Simulation summary

compound  case  method  remark  ¹⁷O quadrupole coupling constant (C_Q) [MHz]
amorphous-phase InGaZnO4  O atom (bonded to 1 In and 3 Zn; 2.92 Å from the defect) at an O vacancy (charge 0; the missing O was bonded to 2 Ga and 1 Zn; nearest metals Ga at 1.6 Å, Zn at 1.6 Å, Ga at 1.7 Å, Zn at 3.1 Å and In at 3.3 Å)  HSE06 on r2SCAN geometries  such values missed their lab check; a learned potential made the glass  -2.03